Computed values

According to DFT (LDA), tetragonal MnIr [#123] has a heat of formation of -0.2 eV/atom.
At the DFT (LDA) level, CsMg3CdP3 [Pmm2] (remark: doubtful: it includes the strain energy of another functional's geometry) shows a heat of formation of -0.6 eV/atom.
At the DFT (PBEsol) level, orthorhombic LiNiLa2Ge4 [#38] shows a heat of formation of -0.8 eV/atom.
According to DFT (PBEsol), Ag6InSb [I4/mmm] has a heat of formation of 0.0 eV/atom.
At the MACE-MPA-0 (machine-learned potential) level, NbS3-I (remark: doubtful: it includes the strain energy of another functional's geometry) shows a heat of formation of -0.8 eV/atom.
According to HSE06+D3(BJ), TaWZr2S8 [P3m1] has a heat of formation of -1.3 eV/atom.
At the DFT (PBEsol) level, Au3CuIn2 [P3m1] shows a heat of formation of 0.0 eV/atom.
At the MS2 level, rhombohedral Al2Ga2P3Sb [#160] shows a heat of formation of -0.4 eV/atom.
According to hybrid DFT (HSE06), rhombohedral Au6Si [#148] has a heat of formation of 0.1 eV/atom.
At the DFT (PBEsol) level, NiAu4 [I4/mmm] shows a heat of formation of 0.0 eV/atom.
According to hybrid DFT (HSE06), orthorhombic CuCaO2 [#65] has a heat of formation of -1.7 eV/atom.
At the PET-MAD-S 1.6 (machine-learned potential) level, rhombohedral GaIn4P4As [#160] shows a heat of formation of -0.4 eV/atom.
According to DFT (PBEsol), tetragonal Hg2PbMgTe4 [#121] has a heat of formation of -0.3 eV/atom.
At the MACE-MPA-0 (machine-learned potential) level, Y4AgAuZn2 [Pmm2] shows a heat of formation of -0.5 eV/atom.
At the r2SCAN+rVV10 level, monoclinic VPt2S6 [#12] (remark: doubtful: it includes the strain energy of another functional's geometry) shows a heat of formation of -0.6 eV/atom.
At the DFT (r2SCAN) level, KAgPtF6 [P312] shows a heat of formation of -1.9 eV/atom.
According to hybrid DFT (HSE06), orthorhombic BiNbTi2Zr4 [#38] has a heat of formation of 0.0 eV/atom.
According to DFT (PBEsol), rhombohedral NiInF6 [#148] (FM ordering) has a heat of formation of -2.0 eV/atom.
According to r2SCAN+rVV10, triclinic PdNiPt2S8 [#2] has a heat of formation of -0.4 eV/atom.
According to MACE-MPA-0 (machine-learned potential), orthorhombic Ga2Ni4CdMg [#65] has a heat of formation of -0.2 eV/atom.
According to PET-OMat-S (machine-learned potential), orthorhombic GaZnLa [#44] has a heat of formation of -0.6 eV/atom.
At the DFT (r2SCAN) level, cubic AlIr2Ti [#225] shows a heat of formation of -1.0 eV/atom.
At the DFT (PBEsol) level, orthorhombic SnFeSi2 [#63] shows a heat of formation of -0.1 eV/atom.
According to PET-OMAD-S (machine-learned potential), Au2InBS4 [I-4] has a heat of formation of -0.2 eV/atom.